Compound & System & Method & Remark & Thermochemical threshold energy at 0 K [eV] \\
\hline
gas-phase ion-pair formation e⁻ + SiF3(Me-amd) → SiF3⁻ + Me-amd⁺ (rearranged) + e⁻ & Me-amd: N,N'-dimethylacetamidinato & r2SCAN-D4//ωB97X-D3(BJ) & not checked against measurements & 10.51 \\
the gas-phase dissociative electron attachment e⁻ + CoOBr2 → CoBr2⁻ + O & - & PBE0-D3(BJ)//ωB97X-D3(BJ) & not checked against measurements & -0.78 \\
gas-phase dissociative electron attachment e⁻ + SnCpMe3 → SnCpMe2⁻ (rearranged) + CH3 & - & r2SCAN-D4//ωB97X-D3(BJ) & not checked against measurements & 0.57 \\
the gas-phase ion-pair formation e⁻ + HfCl3(OEt) → HfCl3⁻ + OEt⁺ (rearranged) + e⁻ & - & B2GP-PLYP-D3(BJ)//ωB97X-D3(BJ) & not checked against measurements & 10.45 \\
gas-phase ion-pair formation e⁻ + Zr(CH2Ph)Cl3 → Zr(CH2Ph)Cl2⁺ (rearranged) + Cl⁻ + e⁻ & - & B2GP-PLYP-D3(BJ)//ωB97X-D3(BJ) & not checked against measurements & 7.10 \\
electron-impact ion-pair formation from gas-phase Mg(OAc) giving Mg⁺ + OAc⁻ & - & CCSD(T)//ωB97X-D3(BJ) & not checked against measurements & 8.08 \\
the gas-phase dissociative electron attachment e⁻ + ZnEt(NHtBu) → Zn(NHtBu) + C2H5⁻ & - & ωB97M-V//ωB97X-D3(BJ) & not checked against measurements & 3.26 \\
the gas-phase dissociative ionization e⁻ + SiHFClBr → SiHFBr⁺ + Cl + 2 e⁻ & - & CCSD(T)//ωB97X-D3(BJ) & not checked against measurements & 12.71 \\
gas-phase ion-pair formation e⁻ + GeH2(OMe)2 → GeH2(OMe)⁻ + OCH3⁺ (rearranged) + e⁻ & - & PBE0-D3(BJ)//ωB97X-D3(BJ) & not checked against measurements & 9.26 \\
gas-phase dissociative electron attachment e⁻ + Ir(acac)(CO)2 → Ir(acac)(CO)⁻ + CO & acac: acetylacetonato & r2SCAN-D4//ωB97X-D3(BJ) & not checked against measurements & 1.54 \\
the gas-phase dissociative electron attachment e⁻ + Mg(allyl) → Mg + allyl⁻ & - & B2GP-PLYP-D3(BJ)//ωB97X-D3(BJ) & not checked against measurements & 0.12 \\
gas-phase dissociative electron attachment e⁻ + AuMe(NH3) → Au(NH3)⁻ (as loosely held pieces) + CH3 & - & B2GP-PLYP-D3(BJ)//ωB97X-D3(BJ) & not checked against measurements & 1.43 \\
electron-impact fragmentation of Pt(PF$_3$)$_3$ gas into the positive ion Pt(PF$_3$)$_2$⁺ and the negative ion PF$_3$⁻ & - & B2GP-PLYP-D3(BJ)//ωB97X-D3(BJ) & not checked against measurements & 10.50 \\
gas-phase ion-pair formation e⁻ + SnCl2(SMe2) → SnCl2⁻ + Me2S⁺ + e⁻ & - & PBE0-D3(BJ)//ωB97X-D3(BJ) & not checked against measurements & 7.74 \\
the gas-phase ion-pair formation e⁻ + SnF(OH)2 → SnF(OH)⁺ + OH⁻ + e⁻ & - & r2SCAN-D4//ωB97X-D3(BJ) & not checked against measurements & 10.20 \\
ionizing electron–molecule collision e + Ga(PH$_3$) → PH$_3$ + Ga⁺ + 2e in the gas phase & - & CCSD(T)//ωB97X-D3(BJ) & not checked against measurements & 6.13 \\
gas-phase dissociative ionization e⁻ + InH(OtBu) → In(OtBu)⁺ + H + 2 e⁻ & - & B2GP-PLYP-D3(BJ)//ωB97X-D3(BJ) & not checked against measurements & 8.98 \\
gas-phase ion-pair formation e⁻ + BMe3(NH3) → BMe2(NH3)⁺ + CH3⁻ + e⁻ & - & PBE0-D3(BJ)//ωB97X-D3(BJ) & not checked against measurements & 8.68 \\
the gas-phase dissociative electron attachment e⁻ + SiCl2(SH) → SiCl2 + SH⁻ & - & CCSD(T)//ωB97X-D3(BJ) & not checked against measurements & -0.29 \\
gas-phase dissociative ionization e⁻ + ZrCl4(py) → ZrCl3(py)⁺ + Cl + 2 e⁻ & py: pyridine & r2SCAN-D4//ωB97X-D3(BJ) & not checked against measurements & 10.34 \\
reaction NHCl$_2$(g) + e⁻ → NHCl⁻(g) + Cl(g) & - & CCSD(T)//ωB97X-D3(BJ) & not checked against measurements & 0.71 \\
the gas-phase dissociative ionization e⁻ + HfCl4(OH2) → HfCl4 + H2O⁺ + 2 e⁻ & - & B2GP-PLYP-D3(BJ)//ωB97X-D3(BJ) & not checked against measurements & 13.12 \\
gas-phase ion-pair formation e⁻ + SiH3(NHtBu) → SiH2(NHtBu)⁺ + H⁻ + e⁻ & - & CCSD(T)//ωB97X-D3(BJ) & not checked against measurements & 9.29 \\
gas-phase electron-impact dissociative ionization HNiPr$_2$ + e⁻ → CH$_3$⁺ + CH$_3$CHNHCH(CH$_3$)$_2$ + 2e⁻ & parent molecule: diisopropylamine & CCSD(T)//ωB97X-D3(BJ) & - & 13.25 \\